Calculated properties

At the DFT-PBE level, Si2GeO6 (C222) (biaxially strained by -1% in the (001) plane) (remark: doubtful) shows a hole effective mass (harmonic mean over directions) of 2.721 m₀.
According to PBEsol+D3(BJ), MgCd2S3 (Imm2) (lattice fixed to that of MgCd2Se3) has a hole effective mass (harmonic mean over directions) of 0.413 m₀.
According to DFT (LDA), AlB2N3 (Cmcm) (remark: doubtful) has a hole effective mass (harmonic mean over directions) of 1.069 m₀.
According to DFT-PBEsol, cubic KZnF3 (-2% [001] uniaxial strain) (remark: doubtful) has a hole effective mass (harmonic mean over directions) of 1.079 m₀.
At the DFT-r2SCAN level, TiSiO4 (Pmn21) shows a hole effective mass (harmonic mean over directions) of 1.683 m₀.
At the DFT-PBE level, ordered In1.5Al0.5O3 (R3) (-2.4% uniaxial deformation along [0001], cell otherwise fixed) (remark: doubtful) shows a hole effective mass (harmonic mean over directions) of 2.436 m₀.
At the DFT (LDA) level, K2S2O4ClF (Pm) (-3% uniaxial deformation along [100], cell otherwise fixed) (remark: doubtful) shows a hole effective mass (harmonic mean over directions) of 0.399 m₀.
According to DFT-PBEsol, Zr2TiGeO8 (Cm) (remark: doubtful) has a hole effective mass (harmonic mean over directions) of 7.560 m₀.
At the DFT-r2SCAN level, Y2O3 (P21/m) (biaxially strained by +1.5% in the (010) plane) shows a hole effective mass (harmonic mean over directions) of 1.278 m₀, a strain energy per atom of 6.143 meV atom⁻¹ and a mean in-plane stress σ∥ (positive = tensile) of 4.957 GPa.
At the r2SCAN+D3(BJ) level, Cd4Se2STe (Pmm2) shows a hole effective mass (harmonic mean over directions) of 0.257 m₀.
According to DFT-PBEsol, NaKGeF6 (F-43m) (remark: doubtful) has a hole effective mass (harmonic mean over directions) of 4.517 m₀.
According to vdW-DF-C09, Se (P3221) (remark: doubtful) has a hole effective mass (harmonic mean over directions) of 1.697 m₀. In experiments on Se (trigonal, P3121), the hole mass is 1.4 m_e (density-of-states).
At the DFT-PBEsol level, MgHgW2O8 (P2) shows a hole effective mass (harmonic mean over directions) of 1.997 m₀.
At the DFT-PBE level, AlPb2TaO6 (Pmm2) (lattice fixed to that of ScPb2TaO6) (remark: doubtful) shows a hole effective mass (harmonic mean over directions) of 0.669 m₀.
At the DFT-PBEsol level, α-Si3N4 (P31c) (-1% biaxial strain in the (0001) plane) shows a hole effective mass (harmonic mean over directions) of 1.442 m₀, a strain energy per atom of 3.496 meV atom⁻¹ and a mean in-plane stress σ∥ (positive = tensile) of -4.753 GPa.
At the DFT (LDA) level, Sc3AlIn2N6 (P31m) (lattice fixed to that of Ga3AlIn2N6) shows a hole effective mass (harmonic mean over directions) of 1.583 m₀.
At the rev-vdW-DF2 level, MgPbO2 (P4mm) (lattice fixed to that of MgSnO2) shows a hole effective mass (harmonic mean over directions) of 1.093 m₀.
According to GLLB-SC, ordered Cd0.75Zn0.25Te (P3m1) has a hole effective mass (harmonic mean over directions) of 0.240 m₀.
According to PBE+D3(BJ), InGa3TeSe3 (P3m1) (remark: doubtful: the gap is so narrow that the bands may be inverted) has a hole effective mass (harmonic mean over directions) of 0.105 m₀.
According to DFT-PBEsol, Cd4SiS6 (Cc) ([010]–[100] shear strain: +1.8%) has a hole effective mass (harmonic mean over directions) of 1.019 m₀, a strain energy per atom of 0.411 meV atom⁻¹ and a stress in shear of 0.339 GPa.
According to DFT-PBEsol, CsInCl2 (Cmcm) (on the lattice of CsNaCl2) has a hole effective mass (harmonic mean over directions) of 0.587 m₀.
At the TPSS level, ordered Sn0.75Ge0.25O2 (Immm) ((100)-plane biaxial strain: +1.5%, cell clamped out of plane) shows a hole effective mass (harmonic mean over directions) of 1.426 m₀.
At the PW91 level, a two-dimensional structure of InS shows a hole effective mass (harmonic mean over directions) of 0.577 m₀.
According to rSCAN, Ti2N2O (Cmc21) (biaxially strained by -2% in the (100) plane) (remark: doubtful) has a hole effective mass (harmonic mean over directions) of 2.162 m₀.
At the DFT-r2SCAN level, CaC2-type BaO2 (+3% [110] uniaxial strain) shows a hole effective mass (harmonic mean over directions) of 2.733 m₀, a strain energy per atom of 5.468 meV atom⁻¹ and a uniaxial stress (tension positive) of 3.336 GPa.
According to DFT-PBE, HfZrGeSiO8 (I-4) (+2.25% [100] uniaxial strain) has a hole effective mass (harmonic mean over directions) of 1.408 m₀, a strain energy per atom of 4.450 meV atom⁻¹ and a uniaxial stress (tension positive) of 6.387 GPa.
At the DFT-PBEsol level, Ca2SbBr (P-6m2) shows a hole effective mass (harmonic mean over directions) of 0.714 m₀.
At the DFT-PBEsol level, NaGeNO (Pca21) (remark: doubtful) shows a hole effective mass (harmonic mean over directions) of 2.970 m₀.
According to LDA (VWN), sulvanite Cu3NbS4 (P-43m) has a hole effective mass (harmonic mean over directions) of 0.740 m₀.
At the DFT-PBEsol level, anatase-type SnO2 (I41/amd) (at 9 GPa) (remark: doubtful) shows a hole effective mass (harmonic mean over directions) of 2.534 m₀.
According to DFT-PBE, CdZnSeTe (Pm) (biaxially strained by +1% in the (001) plane) has a hole effective mass (harmonic mean over directions) of 0.178 m₀, a strain energy per atom of 1.112 meV atom⁻¹ and a mean in-plane stress σ∥ (positive = tensile) of 0.707 GPa.
According to DFT-r2SCAN, Sc3GaO6 (R3) (+1.5% biaxial strain in the (11-20) plane) (remark: doubtful) has a hole effective mass (harmonic mean over directions) of 1.403 m₀.